HSE06 run on ordered In0.5Al0.5N(11-20) surface (P3m1), 8.3 Å film finished: computed E_g = 2.01 eV [observed: In0.5Al0.5N (alloy, wurtzite, P63mc): optical gap = 2.56 eV (film, sputtered on sapphire, degenerate n-type 10^20-10^21 cm-3, Burstein-Moss shifted)]
HSE06@PBE run on Hf1 O2, (101) thin film, about 9 Å thick, with Se for the outermost O finished: computed E_g = 2.44 eV
HSE06@PBE run on ordered Na0.5Li0.5TaO3 (R3) finished: computed E_g = 5.17 eV
HSE06@PBE run on Mg3 O4 Pb1 (I4mm) finished: computed E_g = 3.61 eV
HSEsol run on ordered W0.5Mo0.5Te2 (Cm), nanosheet, 3 layers finished: computed E_g = 1.31 eV
HSE06 run on orthorhombic InS(010) surface, 21.4 Å film finished: computed E_g = 0.00 eV [observed: bulk InS (orthorhombic, Pnnm): band gap = 2.07 eV (4.2 K)]
RPBE run on B1 C1 Re4 Si2 Y2 (C2/m) finished: computed E_g = 0.00 eV
HSE06@PBE run on Mo1 Se1 Te1 (Pmma), nanosheet, 2 layers finished: computed E_g = 1.35 eV